DFT results

| Formula | System | Method | Remark | Result |
|---|---|---|---|---|
| CH3CH* dissociation into CH3* and CH* on the Al/Ru-terminated RuAl(110) surface | - | harmonic transition-state theory on RPBE//rev-vdW-DF2 | - | log10 of the rate constant of the forward reaction in s⁻¹ at 200 °C 3.8; log10 of the rate constant of the forward reaction in s⁻¹ at 300 °C 5.5; log10 of the rate constant of the forward reaction in s⁻¹ at 400 °C 6.8; log10 of the reverse rate constant in s⁻¹ at 300 °C, per site at unit coverages 2.5 |
| surface reaction IrCl3(ads) + B(ads) → IrCl2(ads) + BCl(ads) on Ir(111) bearing 21.3 preadsorbed B per nm² | 1.03 nm² cell | harmonic transition-state theory on RPBE//rev-vdW-DF2 | the surface itself rearranges; it may split as it lands; the saddle has no imaginary mode on a rigid slab; the layer rearranges into a higher form than its reference, and a lower one may exist; the search may have missed a lower arrangement of the layer; the barrier may be too low, as DFT didn't follow the whole path; may be too fast, as any rise to the separated fragments isn't counted | lg(k_f/s⁻¹) at 200 °C, site-normalised, unit coverages 13.0; lg(k_f/s⁻¹) at 300 °C, site-normalised, unit coverages 13.1; lg(k_f/s⁻¹) at 400 °C, site-normalised, unit coverages 13.1 |
| Si2Cl6(ads) → SiCl2SiCl3(ads) + Cl(ads) on clean Si-terminated ZrSi2(021), axes c < a < b | - | harmonic transition-state theory on r²SCAN+rVV10//rev-vdW-DF2 | the same calculation in rev-vdW-DF2 missed its lab check on barriers; an adsorbed state has a lower form, perhaps behind a barrier; DFT didn't follow the whole path | log10 of the rate constant of the forward reaction in s⁻¹ at 200 °C 9.4; log10 of the rate constant of the forward reaction in s⁻¹ at 300 °C 9.8; log10 of the rate constant of the forward reaction in s⁻¹ at 400 °C 10.2 |
| the reaction Rh(EtCp)(CO)2* → Rh(cyclo[C(CHCH3)CHCHCHCH])(CO)2* + H* on Rh(111) precovered with 1.3 (EtCp) per nm² | 1.57 nm² cell | harmonic transition-state theory on rev-vdW-DF2 | this method missed its lab check on clean surfaces' barriers; may be too fast, as any rise to the separated fragments isn't counted | log10 of the rate constant of the forward reaction in s⁻¹ at 200 °C 7.8; log10 of the rate constant of the forward reaction in s⁻¹ at 300 °C 8.6; log10 of the rate constant of the forward reaction in s⁻¹ at 400 °C 9.2; log10 of the reactive sticking probability at 300 °C, assuming no blocking by the layer 0.0 |
| the reaction Zr(CH3)Cl3* + H* → ZrCl3* + CH4* on Al-terminated D023-ZrAl3(110) | - | harmonic transition-state theory on RPBE//rev-vdW-DF2 | - | lg(k_f/s⁻¹) at 200 °C, site-normalised, unit coverages 4.5; lg(k_f/s⁻¹) at 300 °C, site-normalised, unit coverages 6.1; lg(k_f/s⁻¹) at 400 °C, site-normalised, unit coverages 7.2; log10 of the reverse rate constant in s⁻¹ at 300 °C, per site at unit coverages 3.2 |
| H2* → 2 H* on Cl-precovered Ru(0001) (6.9 Cl/nm²) | 1.02 nm² cell | harmonic transition-state theory on optB88-vdW//rev-vdW-DF2 | the same calculation in rev-vdW-DF2 missed its lab check on clean surfaces' barriers | log10 of the rate constant of the forward reaction in s⁻¹ at 200 °C 7.8; log10 of the rate constant of the forward reaction in s⁻¹ at 300 °C 8.2; log10 of the rate constant of the forward reaction in s⁻¹ at 400 °C 8.4; log10 of the reverse rate constant in s⁻¹ at 300 °C, per site at unit coverages 8.7 |
| CH3C(O)CHC(CH2)O_ads → CH3CCHC(CH2)O_ads + O_ads on aluminum-terminated NiAl(100) | - | harmonic transition-state theory on RPBE//rev-vdW-DF2 | - | log10 of the rate constant of the forward reaction in s⁻¹ at 200 °C 8.9; log10 of the rate constant of the forward reaction in s⁻¹ at 300 °C 9.7; log10 of the rate constant of the forward reaction in s⁻¹ at 400 °C 10.2; log10 of the reverse rate constant in s⁻¹ at 300 °C, per site at unit coverages 5.2 |
| reaction Cu(Cp)* → Cu* + (Cp)* on Al/Cu-terminated θ-CuAl2(101) | - | harmonic transition-state theory on RPBE//rev-vdW-DF2 | the saddle has no imaginary mode on a rigid slab; the surface itself rearranges | log10 of the rate constant of the forward reaction in s⁻¹ at 200 °C 12.4; log10 of the rate constant of the forward reaction in s⁻¹ at 300 °C 12.5; log10 of the rate constant of the forward reaction in s⁻¹ at 400 °C 12.6; log10 of the reverse rate constant in s⁻¹ at 300 °C, per site at unit coverages 12.4 |
| the reaction Sc(MeCp)* + H* → Sc* + MeCpH* on Sc/Si-terminated ScSi(010) (axes c < a < b) | MeCpH: 1-methylcyclopentadiene | harmonic transition-state theory on r²SCAN+rVV10//rev-vdW-DF2 | the same calculation in rev-vdW-DF2 missed its lab check on barriers; the saddle is only one stage's, and another may be higher; a lower path, on which other bonds change too, may exist; DFT didn't follow the whole path | lg(k_f/s⁻¹) at 200 °C, site-normalised, unit coverages -17.5; lg(k_f/s⁻¹) at 300 °C, site-normalised, unit coverages -12.2; lg(k_f/s⁻¹) at 400 °C, site-normalised, unit coverages -8.5; log10 of the reverse rate constant in s⁻¹ at 300 °C, per site at unit coverages 6.6 |
| the reaction Ta(CH3)NCl2* → TaNCl2* + CH3* on N-terminated ε-TaN(10-11) | - | harmonic transition-state theory on r²SCAN+rVV10//rev-vdW-DF2 | the same calculation in rev-vdW-DF2 missed its lab check on barriers; an earlier saddle may be higher | log10 of the rate constant of the forward reaction in s⁻¹ at 200 °C 6.4; log10 of the rate constant of the forward reaction in s⁻¹ at 300 °C 7.5; log10 of the rate constant of the forward reaction in s⁻¹ at 400 °C 8.2; log10 of the reverse rate constant in s⁻¹ at 300 °C, per site at unit coverages 2.3 |
| NH3* dissociation to NH2* + H* on Cl/Mo(321) with 7.2 Cl atoms/nm² | 1.11 nm² cell | harmonic transition-state theory on rev-vdW-DF2 | this method missed its lab check on clean surfaces' barriers | log10 of the rate constant of the forward reaction in s⁻¹ at 200 °C 3.7; log10 of the rate constant of the forward reaction in s⁻¹ at 300 °C 5.2; log10 of the rate constant of the forward reaction in s⁻¹ at 400 °C 6.3; log10 of the reverse rate constant in s⁻¹ at 300 °C, per site at unit coverages -1.4 |
| reaction Si2H6* → SiH3SiH2* + H* on Si-terminated NbSi2(10-12) precovered with 7.8 CH3O per nm² | 1.53 nm² cell | harmonic transition-state theory on optB88-vdW//rev-vdW-DF2 | the same calculation in rev-vdW-DF2 missed its lab check on clean surfaces' barriers; the surface itself rearranges; an adsorbed state may be short-lived; it may split as it lands; the barrier may be far too high, as the top wasn't joined to the reactant; no saddle, as the path falls straight to the products | log10 of the rate constant of the forward reaction in s⁻¹ at 200 °C -4.0; log10 of the rate constant of the forward reaction in s⁻¹ at 300 °C -1.7; log10 of the rate constant of the forward reaction in s⁻¹ at 400 °C 0.0 |
| reaction Co(iPr-amd)2* + H* → Co(iPr-amd)* + HiPr-amd* on Co/Si-terminated CoSi(100) precovered with 10.2 H per nm² | 1.56 nm² cell, HiPr-amd: N,N'-diisopropylacetamidine, iPr-amd: N,N'-diisopropylacetamidinate | harmonic transition-state theory on optB88-vdW//rev-vdW-DF2 | the same calculation in rev-vdW-DF2 missed its lab check on clean surfaces' barriers; close to its periodic image, so may depend on the cell's size; the barrier may be far too high, as the path may not begin at the reactant's lowest pose; may be too fast, as any rise to the separated fragments isn't counted | lg(k_f/s⁻¹) at 200 °C, site-normalised, unit coverages -2.9; lg(k_f/s⁻¹) at 300 °C, site-normalised, unit coverages 0.1; lg(k_f/s⁻¹) at 400 °C, site-normalised, unit coverages 2.1 |
| elementary step SiCl2N(C(CH3)(NCH3))(CH3)* → SiCl2* + Me-amd* on CoSi2(110) with mixed Co/Si termination | Me-amd: N,N'-dimethylacetamidinate | harmonic transition-state theory on RPBE//rev-vdW-DF2 | - | log10 of the rate constant of the forward reaction in s⁻¹ at 200 °C 13.0; log10 of the rate constant of the forward reaction in s⁻¹ at 300 °C 13.1; log10 of the rate constant of the forward reaction in s⁻¹ at 400 °C 13.1; log10 of the reverse rate constant in s⁻¹ at 300 °C, per site at unit coverages 5.8 |
| dissociation of adsorbed Al(CH3)2Cl into Al(CH3)2* and Cl* on the Al/Rh-terminated (110) surface of RhAl at a Cl precoverage of 5.9 nm⁻² | 1.01 nm² cell | harmonic transition-state theory on rev-vdW-DF2 | this method missed its lab check on clean surfaces' barriers; the layer rearranges into a higher form than its reference, and a lower one may exist; an adsorbed state may be short-lived; only an estimate, as no saddle converged; may be too fast, as any rise to the separated fragments isn't counted | log10 of the rate constant of the forward reaction in s⁻¹ at 200 °C 5.8; log10 of the rate constant of the forward reaction in s⁻¹ at 300 °C 7.2; log10 of the rate constant of the forward reaction in s⁻¹ at 400 °C 8.1 |
| reaction Ta(Cp)* → Ta(cyclo[CCHCHCHCH])* + H* on Si-terminated TaSi2(10-12) precovered with 11.8 Si per nm² | 1.53 nm² cell | harmonic transition-state theory on rev-vdW-DF2 | this method missed its lab check on clean surfaces' barriers | log10 of the rate constant of the forward reaction in s⁻¹ at 200 °C -7.8; log10 of the rate constant of the forward reaction in s⁻¹ at 300 °C -4.1; log10 of the rate constant of the forward reaction in s⁻¹ at 400 °C -1.5; log10 of the reverse rate constant in s⁻¹ at 300 °C, per site at unit coverages -1.9 |